## F_O at a singly Al-coordinated O dangling-bond site near the amorphous Al2O3/1L-WSe2 interface, z = 1.2 Å into amorphous Al2O3, with z = 0 at interface 2
r2SCAN+rVV10 results
remark: one site in one model; shallow levels aren't counted; includes a wider rearrangement of the stack
most stable charge state from VBM to CBM of ML WSe2: 0.00 e